Simulation summary

Task: estimate the transition-state theory on optB88-vdW//r²SCAN+rVV10 result for the reaction O-H* + MoO2Cl2 → O-MoO2Cl* + HCl at a full inhibitor layer of acetylacetone (enol) (bound by Hacac + OH* → C5H7O2* + H2O; 2.8 per nm²) on (0001) surface of wurtzite CoO bearing 5.7 bridging OH groups per square nanometre, representing cobalt native oxide (supercell area 1.40 nm², p_gas = 10 Pa) (remark: not checked against measurements; from a constrained structure, not a true saddle; the top may be a constrained point on the way into the layer; the true top may be higher; this method nearly closes the oxide's gap; with estimated vibrations).
Answer: activation energy of the reaction from the adsorbed state, from the local Arrhenius slope at 400 °C 1.72 eV, log10(k/s⁻¹) from the adsorbed state at 400 °C -0.5 and base-10 logarithm of the reactive sticking coefficient, 400 °C -0.2